Calculations on the electron-induced ion-pair dissociation of gaseous FeF(CO)3 into CO⁺ and FeF(CO)2⁻ with B2GP-PLYP-D3(BJ)//ωB97X-D3(BJ) (remark: not checked against measurements; a ground state's spin is unsure; spin-contaminated) yield a thermochemical threshold at 0 K of 13.33 eV.